reaction Mo((CH3)3CN)(N(CH3)2)* → Mo(N(CH3)2)* + (CH3)3CN* on Mo/Si-terminated tetragonal MoSi2(110) by r2SCAN+rVV10//rev-vdW-DF2 (remark: this method puts whole depositions too far uphill) => reaction energy at infinite separation of the adsorbed species 0.32 eV
H$_2$O(ads) → OH(ads) + H(ads) on Ir(211) at an O precoverage of 9.1 nm⁻², lateral cell area: 1.09 nm² by optB88-vdW//rev-vdW-DF2 (remark: not checked against measurements; the layer rearranges into a lower form than its reference; the layer rearranges into a higher form than its reference, and a lower one may exist; the layer has a lower arrangement that the search missed; the search may have missed a lower arrangement of the layer) => reaction energy at infinite separation of the adsorbed species 0.78 eV
the reaction Rh(CH2CHCH2)(CO)2* → Rh(CH2CHCH2)(CO)* + CO* on Al/Rh-terminated RhAl(110) precovered with 4.0 Al(CH3) per nm², 1.01 nm² cell by optB88-vdW//rev-vdW-DF2 (remark: this method puts whole depositions too far uphill; an adsorbed state may be short-lived) => reaction energy at infinite separation of the adsorbed species -0.85 eV
reaction C$_2$H$_4$* → CH$_2$CH* + H* on Al-terminated D023-ZrAl$_3$(110) by optB88-vdW//rev-vdW-DF2 (remark: not checked against measurements) => reaction energy at infinite separation of the adsorbed species 0.31 eV
amorphous HfO2 with 6.7 OH per nm², reaction O-H* + AlMe2Cl → O-AlMeCl* + CH4 (first ligand exchange), 1.19 nm² cell by RPBE//r2SCAN+rVV10 (remark: not checked against measurements; one patch of a glass that a learned potential made) => energy of the separated products relative to the separated reactants for the best site identified -2.57 eV
hydrogen loss from adsorbed NH$_3$ (NH$_3$* → NH$_2$* + H*) on the Rh(111) slab carrying 1.9 preadsorbed C5H4Me groups per nm², lateral cell area: 1.57 nm² by optB88-vdW//rev-vdW-DF2 (remark: not checked against measurements) => reaction energy at infinite separation of the adsorbed species 0.12 eV
reaction hfac* → CF2C(O)CHC(CF3)O* + F* on Al/Cu-terminated η2-CuAl(001) (axes b < c < a), hfac: hexafluoroacetylacetonate by optB88-vdW//rev-vdW-DF2 (remark: not checked against measurements) => reaction energy at infinite separation of the adsorbed species -1.96 eV
reaction Al(CH3CH(CH2)CH3)2* + Ni(tmeda)Cl2* → Al(CH3CH(CH2)CH3)2Cl* + Ni(tmeda)Cl* on Al/Ni-terminated NiAl(110), tmeda: tetramethylethylenediamine by r2SCAN+rVV10//rev-vdW-DF2 (remark: this method puts whole depositions too far uphill) => reaction energy at infinite separation of the adsorbed species -0.77 eV